Within LDA, a sheet of BN (space group P-6m2, hexagonal) (4 layers thick) is found to have a cleaving energy of 0.16 J/m^2. GeSiO4(110) (space group C2221, orthorhombic) (15.2 Å thick film) was studied in PBE, where its conduction band minimum below the vacuum level equals 4.13 eV. Within PBE, a S dopant on a Cl site in Rb2Cs2PCl (space group R-3m, rhombohedral) (substitution level 1/4) is found to have a total spin magnetic moment of the cell of 1 Bohr magnetons and a largest on-site spin moment of 0.087 Bohr magnetons. Within r2SCAN, SnPb3CGe3 (space group Amm2) is found to have a ΔE_f of 0.58 eV/atom. Within r2SCAN, α-PbO2-type SnO2(001) (space group Pbcn, orthorhombic) (7.9 Å thick film) is found to have a mean NN distance of 2.018 Å, a vertical distance between the film's topmost and bottommost nuclei of 7.070 Å and a closest atom–atom distance of 1.973 Å. A neutral W vacancy in NbWS4 (space group P-6m2, hexagonal) (simulation box of 24 atoms) was studied in PBE+D3(BJ), where its density of electronic states g(E) within roughly 0.4 eV on either side of the Fermi level equals 0.663 states/eV per atom. Within revPBE, Na2MnCl4(010) (space group Pbam, orthorhombic) (6.0 Å thick film) is found to have a conduction band minimum below the vacuum level of 2.92 eV. Within r²SCAN+D3(BJ), β-LiPb(110) (14.9 Å thick film) is found to have a work function Φ of 3.56 eV.